| Crystal | Symmetry | Case | Functional | Remark | Formation energy [eV] |
|---|---|---|---|---|---|
| GeSiC3 | Cm | neutral C vacancy (site 3 of 6), 30-atom cell, from the pure elements | LAK | doubtful: it includes the strain energy of another functional's geometry | -1.77 |
| PtNi₅Al₆ | Pmmm | neutral Pt on the Al site (Pt_Al) (next to 6 Al, 6 Ni and 2 Pt), 24-atom simulation cell, with respect to the elemental phases | HSE06 hybrid DFT | doubtful: it includes the strain energy of another functional's geometry | 0.74 |